Calculations on M'-type yttrium tantalate (shear strain of +3% between the [010] and [100] directions) with PET-MAD-S 1.6 (machine-learned potential) yield an E(ε) − E(0) of 2.541 meV/atom and a shearing stress (τ) of 2.182 GPa.

With PET-MAD-S 1.6 (machine-learned potential), we obtain for B2 ruthenium aluminide [Pm3̄m] (shear strain of +4.5% between the [001] and [110] directions) an E(ε) − E(0) of 10.64 meV/atom and a shearing stress (τ) of 5.701 GPa.

With r2SCAN+rVV10, we obtain for BaSrSn₂N₄ [I4̄] (+0.5% uniaxial strain parallel to [110]) an E(ε) − E(0) of 0.052 meV/atom and a uniaxial stress (tension positive) of 0.190 GPa.

With PBEsol+D3, we obtain for zinc-blende ZnS [F-43m] (+0.5% biaxial strain in the (111) plane) an E(ε) − E(0) of 0.311 meV/atom and an average in-plane normal stress (+ tensile, − compressive) of 0.843 GPa.

With MACE-MPA-0+D3(BJ) (machine-learned potential), we obtain for Al₂Ga₂SbAs₃ [Pmm2] ((001) biaxial strain, ε = -0.75%) an E(ε) − E(0) of 0.691 meV/atom and an average in-plane normal stress (+ tensile, − compressive) of -0.626 GPa.

With PET-MAD-S 1.6 (machine-learned potential), we obtain for zinc aluminate spinel [Fd3̄m] ((110) biaxial strain, ε = -2%) an E(ε) − E(0) of 9.709 meV/atom and an average in-plane normal stress (+ tensile, − compressive) of -8.417 GPa.

With WC, we obtain for hexagonal La2O3 [P-3m1] (+1.5% uniaxial strain along [1-100], other dimensions held) an E(ε) − E(0) of 2.406 meV/atom and a uniaxial stress (tension positive) of 3.143 GPa.

With AM05, we obtain for MgAg2SnSe4 [I-42m] (-0.5% biaxial strain in the (100) plane) an E(ε) − E(0) of 0.179 meV/atom and an average in-plane normal stress (+ tensile, − compressive) of -0.195 GPa.